{"compound": "calcium aluminum telluride (CaAl2Te4)", "space_group": "I422", "system": "+1% (110) biaxial strain", "method": "LMBJ", "remark": "doubtful", "direction-averaged hole mass m_h (harmonic mean) [mₑ]": 0.569}
{"compound": "rubidium sodium vanadium oxide (RbNa2VO4)", "space_group": "I-42m", "system": "lattice parameters set to KNa2VO4 values", "method": "r2SCAN", "remark": "doubtful", "direction-averaged hole mass m_h (harmonic mean) [mₑ]": 3.355}
{"compound": "PbTaNbV2O11", "space_group": "R3m", "system": "-2% (0001) biaxial strain", "method": "PBEsol", "remark": "doubtful", "direction-averaged hole mass m_h (harmonic mean) [mₑ]": 1.918}
{"compound": "CdI2-type HfSe2", "system": "+1.5% [1-100] uniaxial strain", "method": "r2SCAN+rVV10", "direction-averaged hole mass m_h (harmonic mean) [mₑ]": 0.548, "elastic strain energy [meV/atom]": 2.021, "uniaxial stress (tension positive) [GPa]": 1.762}
{"compound": "SrRhO6Br", "space_group": "P312", "method": "EV93", "direction-averaged hole mass m_h (harmonic mean) [mₑ]": 2.061}
{"compound": "CsO2Cl", "space_group": "Cmcm", "method": "optB88-vdW", "direction-averaged hole mass m_h (harmonic mean) [mₑ]": 2.226}
{"compound": "Al6N5Sb", "space_group": "R3", "method": "vdW-DF2", "direction-averaged hole mass m_h (harmonic mean) [mₑ]": 0.649, "G_VRH [GPa]": 75.25, "aggregate Young's modulus Y (VRH) [GPa]": 187.2, "elastic tensor component C11 [GPa]": 234.1, "elastic tensor component C12 [GPa]": 78.20}
{"compound": "C18H14O2S2", "space_group": "P-1", "method": "r2SCAN+rVV10", "direction-averaged hole mass m_h (harmonic mean) [mₑ]": 1.513}
{"compound": "C6H6O7", "space_group": "P212121", "system": "at 1 GPa", "method": "r2SCAN+rVV10", "remark": "doubtful", "direction-averaged hole mass m_h (harmonic mean) [mₑ]": 7.440}
{"compound": "LaTaN2O", "space_group": "P4mm", "method": "LDA", "remark": "doubtful", "direction-averaged hole mass m_h (harmonic mean) [mₑ]": 0.321}
{"compound": "Ga4AlB3P8", "space_group": "Pmm2", "method": "TASK", "direction-averaged hole mass m_h (harmonic mean) [mₑ]": 0.265}
{"compound": "barium copper silver oxide (Ba2CuAg3O4)", "space_group": "C2/m", "system": "-1.2% (001) biaxial strain", "method": "PBEsol", "direction-averaged hole mass m_h (harmonic mean) [mₑ]": 0.682, "elastic strain energy [meV/atom]": 1.677, "average in-plane stress (tensile positive) [GPa]": -1.165}